Simulation summary

O on N's site near the interface of pseudomorphic Al0.25Ga0.75N on GaN(0001), 3.4 Å into the Al0.25Ga0.75N from interface 1, the Ga face, (0001), of GaN against Al0.25Ga0.75N; r2SCAN (remark: one site in one model; shallow levels aren't counted); equilibrium defect charge state across the full band gap of GaN 1 e
interstitial H near the interface of HfO2 on GaN(0001), 5.1 Å into the GaN from interface 2, the N face, (000-1), of GaN against HfO2, bonded to 1 N at charge +1, bonded to 3 Ga at charge -1; r2SCAN (remark: one site in one model; shallow levels aren't counted); equilibrium defect charge state across the full band gap of GaN 1 e